Calculated properties

Crystal & Symmetry & Functional & Result \\
\hline
C16H17IO3 & P-1 & r2SCAN with spin–orbit coupling & spin-orbit-induced spin splitting in the valence band 0.00 meV; valence-band spin-splitting strength α$_{v}$ 0.00 eV Å; conduction-band spin splitting Δ$_{c}$ 0.00 meV; spin-splitting strength α in the conduction band 0.00 eV Å \\
C20H24N2O10 & P-1 & r2SCAN with spin–orbit coupling & spin-orbit-induced spin splitting in the valence band 0.00 meV; valence-band spin-splitting strength α$_{v}$ 0.00 eV Å; conduction-band spin splitting Δ$_{c}$ 0.00 meV; spin-splitting strength α in the conduction band 0.00 eV Å \\
Sr6Bi2SbN & P21/c & r2SCAN with spin–orbit coupling & spin-orbit-induced spin splitting in the valence band 0.00 meV; valence-band spin-splitting strength α$_{v}$ 0.00 eV Å; conduction-band spin splitting Δ$_{c}$ 0.00 meV; spin-splitting strength α in the conduction band 0.00 eV Å \\
RbTl$_{2}$InBr$_{6}$ & R$\bar{3}$ & r2SCAN with spin–orbit coupling & spin-orbit-induced spin splitting in the valence band 0.00 meV; valence-band spin-splitting strength α$_{v}$ 0.00 eV Å; conduction-band spin splitting Δ$_{c}$ 0.00 meV; spin-splitting strength α in the conduction band 0.00 eV Å \\
KLiInAs$_{2}$ & C2/m & r2SCAN with spin–orbit coupling & spin-orbit-induced spin splitting in the valence band 0.00 meV; valence-band spin-splitting strength α$_{v}$ 0.00 eV Å; conduction-band spin splitting Δ$_{c}$ 0.00 meV; spin-splitting strength α in the conduction band 0.00 eV Å \\
Ca2InF7 & P21/c & r2SCAN with spin–orbit coupling & spin-orbit-induced spin splitting in the valence band 0.00 meV; valence-band spin-splitting strength α$_{v}$ 0.00 eV Å; conduction-band spin splitting Δ$_{c}$ 0.00 meV; spin-splitting strength α in the conduction band 0.00 eV Å \\
LiZnPO4·H2O & Pna21 & r2SCAN with spin–orbit coupling & spin-orbit-induced spin splitting in the valence band 5 meV; valence-band spin-splitting strength α$_{v}$ 0.12 eV Å; conduction-band spin splitting Δ$_{c}$ 0.00 meV \\
K$_{3}$Hg(NO$_{2}$)$_{4}$(NO$_{3}$) & Pnma & r2SCAN with spin–orbit coupling & spin-orbit-induced spin splitting in the valence band 0.00 meV; valence-band spin-splitting strength α$_{v}$ 0.00 eV Å; conduction-band spin splitting Δ$_{c}$ 0.00 meV; spin-splitting strength α in the conduction band 0.00 eV Å \\